Simulation summary

indium zinc oxide (amorphous, 5 In per 1 Zn), O atom (of those within 4 Å) whose 1s level changes most at an O vacancy holding two H (charge 0) by LAK on r²SCAN geometries (remark: such values missed their lab check; a learned potential made the glass; some sites aren't minima in HSE06; some sites include a lasting rearrangement of the glass) => mean absolute nuclear quadrupole coupling constant C_Q of oxygen-17 across 8 sites 2.86 MHz, ¹⁷O C_Q magnitude (min of 8 sites) 1.78 MHz, 8-site maximum of the magnitude of C_Q = eQV_zz/h for O-17 4.09 MHz, standard deviation (1σ) of the magnitude of the ¹⁷O quadrupolar coupling constant C_Q over 8 sites 0.91 MHz, mean absolute ¹⁷O NQCC (C_Q) for the 3 sites with a first coordination shell of 3 In and 1 Zn 3.53 MHz, ¹⁷O NQCC magnitude abs(C_Q), averaged over the 4 sites where it is bonded to 4 In 2.09 MHz
indium zinc oxide (amorphous, 1 In per 3 Zn), O atom (of those within 4 Å) whose 1s level changes most at an O vacancy holding two H (charge 0) by DFT-r2SCAN (remark: such values missed their lab check; a learned potential made the glass; some sites include a lasting rearrangement of the glass) => mean absolute nuclear quadrupole coupling constant C_Q of oxygen-17 across 7 sites 3.72 MHz, ¹⁷O C_Q magnitude (min of 7 sites) 0.94 MHz, 7-site maximum of the magnitude of C_Q = eQV_zz/h for O-17 5.14 MHz, standard deviation (1σ) of the magnitude of the ¹⁷O quadrupolar coupling constant C_Q over 7 sites 1.51 MHz
amorphous multicomponent oxide with In, Ga and Zn cations in a mole ratio of 2:1:2, O atom (of those within 4 Å) whose 1s level changes most at an O vacancy (charge 0) by HSE06 on r²SCAN geometries (remark: such values missed their lab check; a learned potential made the glass; some sites may ionize in a larger cell; some sites include a lasting rearrangement of the glass) => mean absolute nuclear quadrupole coupling constant C_Q of oxygen-17 across 27 sites 3.70 MHz, ¹⁷O C_Q magnitude (min of 27 sites) 0.68 MHz, 27-site maximum of the magnitude of C_Q = eQV_zz/h for O-17 5.69 MHz, standard deviation (1σ) of the magnitude of the ¹⁷O quadrupolar coupling constant C_Q over 27 sites 1.35 MHz, mean abs(C_Q) of ¹⁷O over 5 sites coordinated by 2 In, 1 Ga and 1 Zn 2.50 MHz
InGaZnO4 (amorphous, quench rate = 270 K/ps), hydroxyl's O at interstitial H (charge +1) by DFT-r2SCAN (remark: such values missed their lab check; a learned potential made the glass; some sites include a lasting rearrangement of the glass) => mean absolute ¹⁷O NQCC (C_Q) for the 6 sites with a first coordination shell of 1 In and 2 Zn 5.44 MHz